Simulation summary

| compound | space group | system | method | remark | activation energy of diffusion at a fixed vacancy concentration [eV] |
|---|---|---|---|---|---|
| RuSi | Pm-3m | Al migration by the vacancy mechanism, on Si's site, paired with a vacancy of Si | optB86b-vdW on r²SCAN geometries | the same calculation in r2SCAN missed its lab check | 2.40 |
| RhAl | Pm-3m | vacancy-mediated migration of Ta, replacing aluminum, with an aluminum-site vacancy as its partner | r²SCAN | this method missed its lab check; may not be converged with the cell's size | 3.24 |
| TiAl3 | I4/mmm | vacancy-mediated migration of Cr, starting from Cr_Al + V_Al, lowest-energy pair with Cr moved to the Ti site | r²SCAN | this method missed its lab check; an upper bound | 0.84 |
| MoN | Pnma | vacancy-mediated migration of Ta, replacing molybdenum, paired with a molybdenum vacancy, with b < c < a | PBEsol on r²SCAN geometries | the same calculation in r2SCAN missed its lab check; the perfect host can distort, which makes this less sure; a lower path may be missing | 3.03 |
| V2N | P-31m | vacancy-mediated migration of Cd, replacing vanadium, with a vanadium-site vacancy as its partner | RPBE on r²SCAN geometries | the same calculation in r2SCAN missed its lab check | 2.18 |
| Ta2C | P-3m1 | Rh migration by the vacancy mechanism, on Ta's site, paired with a vacancy of Ta | RPBE on r²SCAN geometries | the same calculation in r2SCAN missed its lab check | 2.54 |
| Nb2N | P-31m | vacancy-mediated migration of Sb, replacing niobium, with a niobium-site vacancy as its partner | optB86b-vdW on r²SCAN geometries | the same calculation in r2SCAN missed its lab check | 2.55 |
| PtAl2 | Fm-3m | vacancy-mediated migration of Ni, replacing aluminum, with an aluminum-site vacancy as its partner | RPBE on r²SCAN geometries | the same calculation in r2SCAN missed its lab check | 0.77 |
| MoSi2 | I4/mmm | vacancy-mediated migration of Y, replacing molybdenum, with a molybdenum-site vacancy as its partner | PBEsol on r²SCAN geometries | the same calculation in r2SCAN missed its lab check; may not be converged with the cell's size; an upper bound | 5.52 |
| RuTi | Pm-3m | Pd migration by the vacancy mechanism, on Ti's site, paired with a vacancy of Ti | PBEsol on r²SCAN geometries | the same calculation in r2SCAN missed its lab check; may not be converged with the cell's size; an upper bound | 3.07 |
| ScAl | Pm-3m | vacancy-mediated migration of Mg, replacing scandium, with a scandium-site vacancy as its partner | RPBE on r²SCAN geometries | the same calculation in r2SCAN missed its lab check; the whole cell distorts, so it may depend on the cell's size; an upper bound | 1.35 |